Relaxed structures from a DFT study of La at the coincidence interface of Mo(110) with Al-terminated α-Al2O3(0001)

They can include metastable forms and reference structures, such as a clean host or a free molecule. Learned potentials proposed many of the starting structures, and made any amorphous part.

A periodic cell (Al32LaMo69O48), relaxed in r2SCAN with the first 27 atoms held:
150
Lattice="6.3667 5.1451 0 -5.4572 7.7176 0 0.1768 0.0924 24.0714" pbc="T T T"
O 5.239 6.445 20.442
O 1.099 3.025 20.467
O 3.167 4.872 20.519
O 0.704 5.77 20.513
O -1.648 6.896 20.548
O 0.429 8.667 20.546
O -2.083 9.647 20.523
O 0.149 11.355 20.457
O -1.373 4.248 20.568
O 2.981 7.551 20.59
O -4.165 8.044 20.561
O 2.474 10.257 20.609
Al -0.515 2.808 21.089
Al 4.003 3.462 21.083
Al -3.272 6.664 21.111
Al 1.34 7.282 21.09
Mo -1.256 5.036 23.339
Mo 3.264 7.663 23.337
Mo 2.335 2.534 23.378
Mo 1.412 5.126 23.393
Mo -4.881 7.73 23.399
Mo 2.358 10.253 23.37
Mo 4.191 5.142 23.454
Mo -2.11 7.685 23.47
Mo -0.348 10.283 23.501
Mo 0.545 7.733 23.584
Mo -0.367 2.527 23.663
Mo 1.331 1.17 1.514
Mo -2.354 3.769 1.496
Mo 0.411 3.78 1.538
Mo 3.106 3.755 1.482
Mo -3.229 6.325 1.474
Mo -0.52 6.314 1.527
Mo 2.218 6.337 1.499
Mo -1.436 8.925 1.544
Mo 1.334 8.905 1.531
Mo 0.416 11.476 1.49
Mo 4.914 6.303 1.569
Mo 4.055 5.049 3.745
Mo -1.406 5.05 3.736
Mo 1.333 5.053 3.743
Mo -5.036 7.624 3.746
Mo -0.494 10.205 3.742
Mo 2.236 10.204 3.744
Mo -0.486 2.483 3.75
Mo 2.238 2.485 3.757
Mo -2.31 7.627 3.754
Mo 0.423 7.623 3.75
Mo 3.142 7.635 3.761
Mo 1.351 1.218 5.967
Mo -2.292 3.784 5.965
Mo 0.438 3.794 5.972
Mo 3.183 3.79 5.988
Mo -3.184 6.354 5.96
Mo -0.455 6.36 5.975
Mo 2.263 6.352 5.969
Mo 4.982 6.356 5.975
Mo -1.375 8.93 5.964
Mo 1.337 8.933 5.983
Mo 0.45 11.495 5.974
Mo -5.022 7.644 8.139
Mo 0.47 7.662 8.149
Mo -0.46 2.531 8.162
Mo 2.311 2.522 8.167
Mo -1.351 5.094 8.194
Mo 1.402 5.082 8.234
Mo 4.114 5.073 8.192
Mo -2.258 7.652 8.175
Mo 3.178 7.657 8.194
Mo -0.458 10.223 8.237
Mo 2.274 10.219 8.189
Mo 1.339 1.283 10.252
Mo -2.257 3.834 10.377
Mo 0.569 3.837 10.441
Mo -3.148 6.415 10.406
Mo -0.43 6.418 10.42
Mo 2.276 6.439 10.366
Mo 4.994 6.433 10.389
Mo -1.336 8.793 10.412
Mo 0.706 11.618 10.432
Mo 1.402 8.936 10.484
La 3.712 3.741 11.439
Mo -0.486 2.612 12.349
Mo -1.386 5.073 12.392
Mo 1.962 1.716 12.487
Mo 2.396 10.361 12.453
Al 2.927 7.694 12.841
Al 1.476 4.749 13.197
Al 6.129 5.079 13.193
Al -1.001 8.439 13.287
O 2.47 3.335 13.833
O 2.266 6.23 13.897
O 4.382 7.609 13.934
O 1.872 8.8 13.933
O 0.412 1.543 14.011
O -0.062 4.365 14.031
O 4.558 4.953 13.961
O -0.26 7.004 14.02
O -0.462 9.955 14.046
O 1.602 11.533 14.037
O -2.342 5.553 14.081
O -2.685 8.319 14.093
Al 4.013 3.49 14.91
Al -3.27 6.759 15.013
Al 1.24 7.37 14.975
Al -0.609 2.871 15.076
Al 3.746 6.197 15.207
Al -0.871 5.657 15.316
Al 0.981 10.096 15.258
Al 1.889 1.716 15.424
O 3.145 4.679 16.086
O 0.88 3.036 16.178
O -1.388 4.061 16.199
O 0.73 5.952 16.158
O 5.265 6.598 16.169
O -1.855 6.916 16.248
O 2.718 7.518 16.162
O -4.126 7.894 16.189
O 0.453 8.537 16.179
O -2.01 9.841 16.197
O 2.534 10.465 16.2
O -0.026 11.391 16.193
Al 1.605 4.59 17.053
Al 6.109 5.203 17.066
Al -1.133 8.438 17.097
Al 3.383 9.066 17.058
Al -0.469 2.842 17.637
Al 4.087 3.457 17.557
Al -3.206 6.671 17.616
Al 1.35 7.332 17.575
O 0.395 1.421 18.337
O 2.468 3.377 18.342
O 0.21 4.389 18.348
O 4.739 5.013 18.326
O -2.354 5.291 18.414
O 2.216 5.947 18.357
O -0.265 7.213 18.385
O 4.277 7.878 18.387
O -2.537 8.228 18.381
O 2.027 8.862 18.387
O -0.532 9.77 18.365
O 1.55 11.706 18.391
Al 1.902 1.757 19.405
Al -0.798 5.643 19.421
Al 3.754 6.282 19.391
Al 0.996 10.105 19.42
Al 1.649 4.522 19.631
Al 6.161 5.145 19.644
Al -1.106 8.384 19.684
Al 3.469 9.049 19.684

A periodic cell (Al32LaMo69O48), relaxed in r2SCAN with the first 27 atoms held:
150
Lattice="6.3667 5.1451 0 -5.4572 7.7176 0 0.1768 0.0924 24.0714" pbc="T T T"
O 5.239 6.445 20.442
O 1.099 3.025 20.467
O 3.167 4.872 20.519
O 0.704 5.77 20.513
O -1.648 6.896 20.548
O 0.429 8.667 20.546
O -2.083 9.647 20.523
O 0.149 11.355 20.457
O -1.373 4.248 20.568
O 2.981 7.551 20.59
O -4.165 8.044 20.561
O 2.474 10.257 20.609
Al -0.515 2.808 21.089
Al 4.003 3.462 21.083
Al -3.272 6.664 21.111
Al 1.34 7.282 21.09
Mo -1.256 5.036 23.339
Mo 3.264 7.663 23.337
Mo 2.335 2.534 23.378
Mo 1.412 5.126 23.393
Mo -4.881 7.73 23.399
Mo 2.358 10.253 23.37
Mo 4.191 5.142 23.454
Mo -2.11 7.685 23.47
Mo -0.348 10.283 23.501
Mo 0.545 7.733 23.584
Mo -0.367 2.527 23.663
Mo 1.317 1.175 1.508
Mo -2.366 3.772 1.486
Mo 0.401 3.791 1.524
Mo 3.096 3.758 1.473
Mo -3.242 6.33 1.464
Mo -0.533 6.319 1.517
Mo 2.207 6.344 1.488
Mo -1.449 8.928 1.531
Mo 1.323 8.91 1.524
Mo 0.403 11.479 1.481
Mo 4.902 6.309 1.558
Mo -0.525 2.492 3.735
Mo 2.207 2.493 3.729
Mo -1.436 5.061 3.719
Mo 1.302 5.063 3.724
Mo 4.026 5.062 3.719
Mo -5.055 7.632 3.725
Mo -2.335 7.634 3.732
Mo 0.395 7.636 3.732
Mo 3.114 7.645 3.738
Mo -0.517 10.219 3.723
Mo 2.214 10.215 3.723
Mo 1.301 1.23 5.928
Mo -2.336 3.807 5.949
Mo 0.394 3.815 5.941
Mo 3.138 3.81 5.947
Mo -3.232 6.368 5.947
Mo -0.502 6.378 5.943
Mo 2.23 6.368 5.945
Mo 4.949 6.373 5.94
Mo -1.42 8.941 5.936
Mo 0.404 11.508 5.941
Mo 1.308 8.94 5.954
Mo -0.531 2.539 8.13
Mo 2.243 2.554 8.096
Mo -2.297 7.676 8.125
Mo 0.421 7.683 8.13
Mo -1.415 5.108 8.178
Mo 1.292 5.129 8.166
Mo 4.043 5.082 8.174
Mo -5.076 7.664 8.152
Mo 3.129 7.662 8.184
Mo -0.469 10.242 8.154
Mo 2.226 10.247 8.184
Mo 1.239 1.314 10.115
Mo 3.195 3.875 10.276
Mo -1.301 9.006 10.25
Mo -2.338 3.84 10.368
Mo 0.454 3.901 10.364
Mo 2.237 6.372 10.35
Mo -3.211 6.454 10.371
Mo -0.492 6.463 10.399
Mo 0.465 11.571 10.447
Mo 4.921 6.39 10.467
Mo 1.38 8.995 10.484
Mo -0.58 2.708 12.332
Mo -1.375 5.124 12.39
La -3.209 9.404 12.364
Mo 2.39 10.44 12.41
Al 2.929 7.701 12.864
Al 1.648 4.663 13.207
Al 5.972 5.057 13.172
Al -0.758 8.388 13.417
O 0.377 1.526 13.915
O 2.301 6.207 13.894
O 1.809 8.757 13.916
O -0.008 4.327 13.961
O 4.372 7.635 13.964
O 1.613 11.585 13.993
O 2.449 3.26 14.064
O 4.529 4.973 14.095
O -2.336 5.526 14.087
O -0.198 6.891 14.058
O -0.434 9.968 14.086
O -2.517 8.274 14.189
Al 4.037 3.493 14.967
Al -3.245 6.764 15.013
Al 1.289 7.308 15.013
Al -0.566 2.836 15.053
Al -0.851 5.618 15.336
Al 3.772 6.184 15.265
Al 1.002 10.086 15.28
Al 1.956 1.756 15.41
O 0.89 3.018 16.195
O -1.365 4.038 16.186
O 3.181 4.676 16.179
O 0.756 5.917 16.179
O 5.293 6.604 16.196
O 2.738 7.503 16.18
O -4.098 7.913 16.17
O 0.468 8.504 16.182
O 2.55 10.454 16.187
O 0.015 11.377 16.221
O -1.83 6.876 16.28
O -1.969 9.839 16.252
Al 1.617 4.564 17.076
Al 6.143 5.199 17.067
Al -1.118 8.424 17.11
Al 3.406 9.06 17.061
Al -0.46 2.823 17.623
Al 4.099 3.457 17.579
Al -3.184 6.668 17.62
Al 1.361 7.323 17.598
O 0.408 1.412 18.346
O 4.76 5.011 18.34
O 2.476 3.366 18.368
O 0.214 4.376 18.355
O -2.346 5.278 18.414
O 2.221 5.943 18.379
O -0.254 7.205 18.398
O 4.286 7.875 18.388
O -2.525 8.22 18.39
O 2.036 8.86 18.387
O -0.516 9.762 18.382
O 1.572 11.703 18.393
Al 1.908 1.758 19.403
Al -0.793 5.637 19.421
Al 3.76 6.278 19.391
Al 1.002 10.105 19.421
Al 1.65 4.521 19.638
Al 6.166 5.147 19.642
Al -1.104 8.385 19.687
Al 3.472 9.046 19.683

A slab (Al32LaMo69O48), relaxed in r2SCAN with the first 27 atoms held:
150
Lattice="6.3667 5.1451 0 -5.4572 7.7176 0 0 0 35.6" pbc="T T F"
O 1.099 3.025 13.116
O 5.239 6.445 13.091
O 0.149 11.355 13.106
O -1.373 4.248 13.217
O 3.167 4.872 13.168
O 0.704 5.77 13.162
O -1.648 6.896 13.197
O 2.981 7.551 13.239
O -4.165 8.044 13.21
O 0.429 8.667 13.195
O -2.083 9.647 13.171
O 2.474 10.257 13.258
Al -0.515 2.808 13.738
Al 4.003 3.462 13.732
Al 1.34 7.282 13.739
Al -3.272 6.664 13.76
Mo 2.335 2.534 16.026
Mo -1.256 5.036 15.988
Mo 1.412 5.126 16.042
Mo -4.881 7.73 16.048
Mo 3.264 7.663 15.986
Mo 2.358 10.253 16.019
Mo 4.191 5.142 16.103
Mo -2.11 7.685 16.119
Mo 0.545 7.733 16.233
Mo -0.348 10.283 16.15
Mo -0.367 2.527 16.312
Al 1.685 4.624 6.51
Al 6.235 5.263 6.5
Al -1.048 8.481 6.503
Al 3.499 9.127 6.514
O 2.569 3.195 6.646
O 0.497 1.675 6.664
O 0.028 4.401 6.686
O 4.578 5.042 6.675
O -2.232 5.535 6.676
O 2.314 6.181 6.669
O -0.164 7.057 6.665
O 4.385 7.702 6.652
O -2.702 8.254 6.683
O 1.844 8.899 6.693
O -0.41 10.032 6.669
O 1.659 11.553 6.659
Al 4.071 3.538 7.548
Al -0.478 2.894 7.553
Al -3.207 6.753 7.563
Al 1.34 7.395 7.566
Al 1.954 1.799 7.814
Al -0.776 5.657 7.825
Al 3.773 6.303 7.813
Al 1.044 10.157 7.826
O 0.932 3.06 8.835
O -1.36 4.055 8.811
O 3.187 4.698 8.788
O 0.764 5.971 8.831
O 5.309 6.617 8.82
O -4.088 7.906 8.801
O 0.462 8.551 8.822
O -1.965 9.823 8.826
O 2.582 10.464 8.842
O 0.022 11.415 8.839
O -1.8 6.913 8.855
O 2.75 7.563 8.853
Al 1.613 4.587 9.694
Al 6.155 5.235 9.693
Al -1.126 8.442 9.715
Al 3.43 9.085 9.72
Al -0.458 2.836 10.157
Al 4.092 3.468 10.153
Al -3.196 6.685 10.169
Al 1.35 7.338 10.168
O 0.399 1.43 10.992
O 2.493 3.373 11.015
O 0.218 4.381 11.002
O 4.761 5.015 10.982
O 2.218 5.961 11.027
O -0.249 7.217 11.05
O 4.309 7.889 11.043
O -2.524 8.224 11.027
O -0.529 9.782 11.023
O 1.581 11.708 11.044
O -2.349 5.306 11.06
O 2.038 8.868 11.052
Al 1.915 1.78 11.989
Al -0.788 5.644 12.014
Al 3.77 6.29 11.987
Al 1.005 10.122 12.015
Al 1.652 4.528 12.254
Al 6.171 5.154 12.259
Al -1.102 8.386 12.297
Al 3.473 9.05 12.307
Mo 1.483 1.241 18.245
Mo -2.201 3.843 18.228
Mo 3.262 3.831 18.206
Mo -3.076 6.4 18.198
Mo 2.372 6.41 18.222
Mo 0.568 11.549 18.219
Mo 0.566 3.855 18.263
Mo -0.367 6.39 18.252
Mo 5.072 6.382 18.287
Mo -1.285 8.999 18.265
Mo 1.489 8.979 18.256
Mo -0.359 2.543 20.483
Mo 2.371 2.544 20.483
Mo -1.276 5.116 20.466
Mo 1.461 5.112 20.476
Mo 4.186 5.115 20.473
Mo -4.896 7.69 20.474
Mo -2.175 7.689 20.485
Mo 0.554 7.69 20.483
Mo 3.279 7.696 20.485
Mo -0.358 10.271 20.468
Mo 2.373 10.27 20.476
Mo 1.454 1.258 22.71
Mo -2.18 3.828 22.706
Mo 0.548 3.839 22.701
Mo 3.288 3.829 22.714
Mo -3.083 6.407 22.707
Mo -0.351 6.411 22.702
Mo 2.373 6.397 22.706
Mo 5.106 6.402 22.702
Mo -1.277 8.979 22.709
Mo 1.453 8.976 22.707
Mo 0.554 11.542 22.712
Mo -0.36 2.545 24.938
Mo 2.35 2.541 24.923
Mo -1.27 5.116 24.935
Mo 1.46 5.141 24.936
Mo 4.193 5.106 24.932
Mo -2.154 7.705 24.928
Mo 0.551 7.689 24.907
Mo 3.263 7.668 24.936
Mo -0.335 10.255 24.941
Mo 2.37 10.27 24.933
Mo -4.9 7.693 24.96
Mo 3.333 3.882 27.04
Mo -0.38 6.374 27.127
Mo 2.36 6.397 27.091
Mo 5.113 6.426 27.144
Mo -1.303 8.977 27.075
Mo 1.479 8.984 27.145
Mo 1.496 1.262 27.18
Mo -2.213 3.821 27.166
Mo 0.572 3.793 27.213
Mo -3.111 6.433 27.188
Mo 0.586 11.571 27.18
Mo 2.461 10.27 29.043
Mo -0.43 2.623 29.074
Mo -1.315 5.046 29.087
La 2.659 3.131 29.567

A slab (Al32LaMo69O48), relaxed in r2SCAN with the first 27 atoms held:
150
Lattice="6.3667 5.1451 0 -5.4572 7.7176 0 0 0 35.6" pbc="T T F"
O 1.099 3.025 13.116
O 5.239 6.445 13.091
O 0.149 11.355 13.106
O -1.373 4.248 13.217
O 3.167 4.872 13.168
O 0.704 5.77 13.162
O -1.648 6.896 13.197
O 2.981 7.551 13.239
O -4.165 8.044 13.21
O 0.429 8.667 13.195
O -2.083 9.647 13.171
O 2.474 10.257 13.258
Al -0.515 2.808 13.738
Al 4.003 3.462 13.732
Al 1.34 7.282 13.739
Al -3.272 6.664 13.76
Mo 2.335 2.534 16.026
Mo -1.256 5.036 15.988
Mo 1.412 5.126 16.042
Mo -4.881 7.73 16.048
Mo 3.264 7.663 15.986
Mo 2.358 10.253 16.019
Mo 4.191 5.142 16.103
Mo -2.11 7.685 16.119
Mo 0.545 7.733 16.233
Mo -0.348 10.283 16.15
Mo -0.367 2.527 16.312
Al 1.684 4.624 6.509
Al 6.235 5.263 6.499
Al -1.048 8.481 6.502
Al 3.499 9.127 6.513
O 2.569 3.195 6.645
O 0.497 1.675 6.663
O 0.028 4.401 6.685
O 4.578 5.043 6.674
O -2.232 5.535 6.675
O 2.314 6.181 6.668
O -0.164 7.057 6.664
O 4.385 7.702 6.652
O -2.702 8.254 6.682
O 1.844 8.899 6.692
O -0.41 10.033 6.668
O 1.659 11.553 6.658
Al 4.071 3.538 7.546
Al -0.478 2.894 7.552
Al -3.207 6.753 7.561
Al 1.34 7.395 7.564
Al 1.954 1.799 7.812
Al -0.776 5.657 7.824
Al 3.773 6.303 7.812
Al 1.044 10.157 7.824
O 0.932 3.061 8.833
O -1.36 4.055 8.81
O 3.187 4.698 8.787
O 0.764 5.971 8.83
O 5.309 6.617 8.819
O -4.088 7.907 8.8
O 0.462 8.551 8.821
O -1.965 9.823 8.825
O 2.582 10.464 8.841
O 0.022 11.415 8.838
O -1.801 6.913 8.854
O 2.75 7.563 8.851
Al 1.613 4.588 9.693
Al 6.155 5.235 9.692
Al -1.127 8.442 9.714
Al 3.43 9.085 9.719
Al -0.458 2.836 10.156
Al 4.092 3.468 10.152
Al -3.196 6.685 10.168
Al 1.35 7.338 10.167
O 0.399 1.43 10.991
O 2.493 3.373 11.014
O 0.218 4.382 11.001
O 4.761 5.015 10.981
O 2.218 5.961 11.026
O -0.249 7.217 11.049
O 4.309 7.889 11.042
O -2.524 8.224 11.026
O -0.529 9.782 11.022
O 1.581 11.708 11.043
O -2.349 5.306 11.059
O 2.038 8.868 11.051
Al 1.915 1.78 11.989
Al -0.788 5.644 12.014
Al 3.771 6.29 11.986
Al 1.005 10.122 12.014
Al 1.652 4.528 12.254
Al 6.171 5.154 12.259
Al -1.101 8.386 12.297
Al 3.473 9.05 12.307
Mo 1.487 1.243 18.241
Mo -2.203 3.843 18.223
Mo 3.262 3.83 18.206
Mo -3.072 6.401 18.202
Mo 2.371 6.409 18.223
Mo 0.57 11.55 18.216
Mo 0.564 3.855 18.267
Mo -0.365 6.391 18.252
Mo 5.072 6.383 18.287
Mo -1.282 8.999 18.267
Mo 1.49 8.979 18.256
Mo -0.355 2.546 20.476
Mo 2.37 2.542 20.484
Mo -1.272 5.12 20.474
Mo 1.463 5.114 20.473
Mo 4.188 5.113 20.476
Mo -4.896 7.686 20.479
Mo -2.176 7.685 20.479
Mo 0.557 7.689 20.481
Mo 3.28 7.698 20.486
Mo -0.361 10.263 20.469
Mo 2.372 10.269 20.475
Mo 1.458 1.251 22.706
Mo -2.173 3.822 22.699
Mo 0.553 3.832 22.707
Mo 3.289 3.833 22.703
Mo -3.08 6.4 22.711
Mo -0.361 6.403 22.699
Mo 2.367 6.405 22.707
Mo 5.097 6.395 22.704
Mo -1.269 8.98 22.714
Mo 1.454 8.98 22.718
Mo 0.562 11.543 22.706
Mo -0.354 2.543 24.936
Mo 2.372 2.535 24.936
Mo -1.264 5.114 24.937
Mo 1.48 5.136 24.933
Mo 4.191 5.114 24.906
Mo -4.927 7.671 24.928
Mo 0.549 7.697 24.932
Mo 3.283 7.663 24.937
Mo -0.379 10.269 24.941
Mo 2.391 10.265 24.919
Mo -2.179 7.684 24.96
Mo 1.411 8.92 27.04
Mo 3.265 3.818 27.143
Mo -0.369 6.379 27.143
Mo 2.382 6.407 27.09
Mo 5.124 6.431 27.129
Mo 0.59 11.541 27.073
Mo 1.488 1.224 27.188
Mo 0.59 3.836 27.168
Mo -2.195 3.865 27.211
Mo -3.119 6.395 27.18
Mo -1.301 8.947 27.183
Mo 2.283 2.535 29.044
Mo -0.307 2.613 29.088
Mo -1.195 5.038 29.072
La 2.083 9.666 29.565

A slab (Al32LaMo69O48), relaxed in r2SCAN with the first 27 atoms held:
150
Lattice="6.3667 5.1451 0 -5.4572 7.7176 0 0 0 35.6" pbc="T T F"
O 1.099 3.025 13.116
O 5.239 6.445 13.091
O 0.149 11.355 13.106
O -1.373 4.248 13.217
O 3.167 4.872 13.168
O 0.704 5.77 13.162
O -1.648 6.896 13.197
O 2.981 7.551 13.239
O -4.165 8.044 13.21
O 0.429 8.667 13.195
O -2.083 9.647 13.171
O 2.474 10.257 13.258
Al -0.515 2.808 13.738
Al 4.003 3.462 13.732
Al 1.34 7.282 13.739
Al -3.272 6.664 13.76
Mo 2.335 2.534 16.026
Mo -1.256 5.036 15.988
Mo 1.412 5.126 16.042
Mo -4.881 7.73 16.048
Mo 3.264 7.663 15.986
Mo 2.358 10.253 16.019
Mo 4.191 5.142 16.103
Mo -2.11 7.685 16.119
Mo 0.545 7.733 16.233
Mo -0.348 10.283 16.15
Mo -0.367 2.527 16.312
Al 1.685 4.624 6.51
Al 6.235 5.263 6.5
Al -1.047 8.481 6.503
Al 3.499 9.127 6.514
O 2.569 3.195 6.646
O 0.497 1.675 6.664
O 0.028 4.401 6.686
O 4.578 5.042 6.675
O -2.232 5.535 6.676
O 2.315 6.181 6.669
O -0.164 7.057 6.665
O 4.385 7.702 6.652
O -2.702 8.254 6.683
O 1.845 8.899 6.693
O -0.41 10.032 6.669
O 1.659 11.553 6.659
Al 4.071 3.538 7.547
Al -0.478 2.894 7.553
Al -3.207 6.753 7.562
Al 1.34 7.395 7.565
Al 1.954 1.799 7.814
Al -0.776 5.657 7.825
Al 3.773 6.303 7.813
Al 1.044 10.157 7.826
O 0.932 3.06 8.834
O -1.36 4.055 8.811
O 3.187 4.698 8.788
O 0.764 5.971 8.831
O 5.309 6.617 8.82
O -4.087 7.906 8.801
O 0.462 8.55 8.822
O -1.965 9.823 8.825
O 2.583 10.464 8.842
O 0.022 11.415 8.839
O -1.8 6.913 8.855
O 2.75 7.563 8.852
Al 1.613 4.587 9.694
Al 6.155 5.235 9.693
Al -1.126 8.442 9.715
Al 3.43 9.084 9.72
Al -0.458 2.836 10.157
Al 4.092 3.468 10.153
Al -3.196 6.685 10.169
Al 1.35 7.338 10.168
O 0.399 1.43 10.992
O 2.493 3.373 11.015
O 0.218 4.381 11.002
O 4.761 5.015 10.982
O 2.218 5.961 11.027
O -0.249 7.217 11.049
O 4.309 7.889 11.043
O -2.524 8.224 11.027
O -0.529 9.782 11.023
O 1.581 11.708 11.044
O -2.349 5.306 11.06
O 2.038 8.868 11.052
Al 1.915 1.78 11.989
Al -0.788 5.644 12.014
Al 3.77 6.29 11.987
Al 1.005 10.122 12.015
Al 1.652 4.528 12.254
Al 6.171 5.154 12.259
Al -1.102 8.386 12.297
Al 3.473 9.05 12.307
Mo 1.485 1.24 18.243
Mo -2.202 3.844 18.226
Mo 3.261 3.83 18.206
Mo -3.074 6.4 18.2
Mo 2.374 6.409 18.224
Mo 0.569 11.545 18.219
Mo 0.565 3.854 18.265
Mo -0.364 6.392 18.251
Mo 5.073 6.38 18.285
Mo -1.285 8.999 18.265
Mo 1.49 8.978 18.257
Mo -0.356 2.545 20.476
Mo 2.371 2.542 20.484
Mo -1.274 5.114 20.47
Mo 1.463 5.115 20.475
Mo 4.191 5.112 20.474
Mo -4.897 7.687 20.48
Mo -2.175 7.684 20.486
Mo 0.554 7.688 20.477
Mo 3.282 7.693 20.482
Mo -0.359 10.267 20.463
Mo 2.37 10.264 20.481
Mo 1.451 1.256 22.703
Mo -2.168 3.827 22.71
Mo 0.555 3.827 22.706
Mo 3.294 3.832 22.704
Mo -3.082 6.405 22.697
Mo -0.352 6.402 22.704
Mo 2.369 6.398 22.701
Mo 5.096 6.396 22.715
Mo -1.277 8.978 22.714
Mo 1.46 8.982 22.706
Mo 0.565 11.543 22.714
Mo -0.355 2.543 24.945
Mo -1.273 5.106 24.901
Mo 1.504 5.132 24.917
Mo 4.195 5.111 24.914
Mo -4.906 7.666 24.935
Mo -2.186 7.716 24.917
Mo 0.548 7.693 24.902
Mo 2.387 10.25 24.947
Mo 2.365 2.546 24.953
Mo 3.281 7.676 24.96
Mo -0.369 10.28 24.962
Mo -0.327 6.468 26.973
Mo 2.426 6.443 27.09
Mo 5.154 6.37 27.116
Mo 1.407 8.992 27.121
Mo 0.56 11.538 27.13
Mo 1.497 1.236 27.203
Mo 3.24 3.821 27.166
Mo 0.537 3.879 27.17
Mo -3.066 6.379 27.181
Mo -1.289 8.984 27.175
Mo -2.192 3.836 27.317
Mo -0.294 2.639 29.046
Mo 2.636 9.975 28.974
Mo 2.231 2.543 29.077
La -0.604 5.833 29.565
